formula & space group & system & theory & result \\
\hline
Rh₅Sc₂B₂Si & No. 127 & Ga_{B}, 1 in every 8 substituted & HSE06 hybrid DFT & energy of substitution 1.03 eV \\
HgCd₂SeTe₂ & No. 156 & - & Stillinger-Weber (force field) & elastic stiffness coefficient c44 18.13 GPa; Poisson's ratio (Hill) 0.308 \\
ordered In₀.₅Al₀.₅Se & No. 2 & (110) surface plane, film 14.1 angstroms in thickness & HSE06 hybrid DFT & computed direct band gap 1.692 eV \\
HgCu₂SiSe₂Te₂ & No. 5 & Sb_{Te}, 1 in every 8 substituted & HSE06 hybrid DFT & computed largest Eg near the Fermi energy 0.560 eV; computed occupied-unoccupied gap 0.000 eV \\